{"compound": "dinickel silicide (Ni2Si)", "space_group": "#62", "system": "structure type Co2Si, lattice parameters b < a < c, [001] tensile test under uniaxial stress conditions", "method": "r²SCAN", "length of the most stretched Ni–Si bond at 12.5% tensile strain [Å]": 2.851, "length of the most stretched Ni–Si bond at 15% tensile strain [Å]": 2.951, "length of the most stretched Ni–Si bond at 17.5% tensile strain [Å]": 3.033, "length of the most stretched Ni–Si bond at 18.3% tensile strain [Å]": 3.070, "length of the most stretched Ni–Si bond at 18.8% tensile strain [Å]": 3.062, "length of the most stretched Ni–Si bond at 19.1% tensile strain [Å]": 3.052}